Simulation summary

HSE06 hybrid DFT gives the point defect Sn_Zn in zincite (ZnO) (global-minimum configuration found for each charge state) (remark: not checked against measurements) a change in formation energy at a hydrostatic volume change of -1.5% (charge +2, Fermi level at the valence band top) of 164 meV, a change in formation energy at a hydrostatic volume change of +1.5% (charge +2, Fermi level at the valence band top) of -163 meV, a change in formation energy at -2% biaxial strain in the (001) plane (charge +2, Fermi level at the valence band top) of 321 meV, a change in formation energy at +2% biaxial strain in the (001) plane (charge +2, Fermi level at the valence band top) of -351 meV, a change in formation energy at -1% strain under uniaxial stress along [100] (charge +2, Fermi level at the valence band top) of 80 meV and a change in formation energy at +1% strain under uniaxial stress along [100] (charge +2, Fermi level at the valence band top) of -16 meV.
ωB97M(2)//PBE0-D3(BJ) predicts that the gas-phase reaction GeCl3(OMe) → GeCl3 + OMe (remark: not checked against measurements) has a bond dissociation enthalpy at 298 K of 366.2 kJ/mol.
HSE06 ΔSCF on r2SCAN+rVV10 geometries gives a surface Zn atom (bonded to 3 O, and to C of the adsorbate; 1.0 Å below the adsorbate-free surface's top heavy atom) beside intact adsorbed AlEt3 on bare amorphous InGaZnO4 substrate (θ = 0.86 nm⁻²) (remark: its lab check passed, but had no case like this; one small patch, and a learned potential made the glass; its calibration, in a metal, may not carry over; at best metastable, as a reacted form is lower) a core-level Zn 2p3/2 binding energy (from the vacuum level of the adsorbate-free surface, calibrated to one measured line) of 1027.94 eV.
RPBE predicts that a single Ru adatom at the triangular-microfacet B-type step edge of Ru(0001), Ge-substituted at every third edge site (remark: the adatom is metastable, as it's lower once it enters or rearranges the surface; functionals disagree on its spin; the added element's arrangement is assumed) has an energy at the step's foot relative to the terrace of -0.336 eV.
RPBE on r2SCAN+rVV10 geometries predicts that one Au atom on free-standing pristine monolayer 1H-MoS2 (remark: not checked against measurements) has a barrier to pass through the sheet from where it lands of 6.89 eV.
r2SCAN-D4//PBE0-D3(BJ) gives the gas-phase reaction TiCl(OH)3 → Ti(OH)3 + Cl a bond dissociation enthalpy at 298 K of 437.1 kJ/mol.
LC-ωPBE-D3(BJ)/SMD//B3LYP-D4 predicts that HF-mediated Si–O bond scission in the SiO2 model cluster Si(OH)3-OSi(OSiH3)3 in water (with 3 extra explicit water molecules and 1 M etchant, via an associative route) (remark: this method missed its lab check; the change with temperature is unreliable) has a log10 of the Eyring rate per bond in s⁻¹ (80 °C, 1 mol/L of etchant) of 1.8.
ωB97M-V//ωB97X-D3(BJ) gives the gas-phase fragmentation of CF3Cl⁺ to F⁺ and neutral CF2Cl (remark: not checked against measurements) a dissociation energy at 0 K of 10.46 eV.
transition-state theory on r2SCAN+rVV10 predicts that an isolated Cu adatom on Cu(100) with in-surface Si at a concentration of 1/4 ML (remark: not checked against measurements; the added element's arrangement is assumed; the prefactor is assumed, and may be tenfold off) has a rate per path of exchange with a surface atom (25 °C) of 3.1e+07 s⁻¹, a rate per path of exchange with a surface atom (100 °C) of 3.3e+08 s⁻¹, a rate per path of exchange with a surface atom (250 °C) of 5.1e+09 s⁻¹ and a rate per path of exchange with a surface atom (400 °C) of 2.3e+10 s⁻¹.
r2SCAN+rVV10 gives wz-GaN with Sc on 25% of all cation sites, ordered into alternate cation layers along c (fully relaxed Ga36Sc12N48 supercell) a mean Born effective charge of Ga (perpendicular to c) of 2.70 e, a mean Born effective charge of Ga (along c) of 2.78 e, a mean Born effective charge of Sc (perpendicular to c) of 3.09 e, a mean Born effective charge of Sc (along c) of 3.21 e, a mean Born effective charge of N (perpendicular to c) of -2.80 e and a mean Born effective charge of N (along c) of -2.89 e.
r2SCAN meta-GGA predicts that an O atom (bonded to 1 In, 1 Ga and 2 Zn; 2.75 Å from the defect) at interstitial H (charge +1; as a hydroxyl; nearest metals In at 2.3 Å, In at 2.5 Å, In at 2.6 Å, Ga at 2.6 Å and In at 3.2 Å) in amorphous In-Ga-Zn-O (In:Ga:Zn = 5:1:3) (remark: such values missed their lab check; a learned potential made the glass) has a quadrupole coupling C_Q of ¹⁷O of 2.56 MHz and a field-gradient asymmetry η of 0.85.
rev-vdW-DF2 gives CH2NH adsorbed on Si-terminated C54-TiSi2(111) (remark: this method missed its lab check) an adsorption energy (negative if bound) of -1.77 eV and a formation energy (against CH4(g), NH3(g) and H2(g)) of 0.63 eV.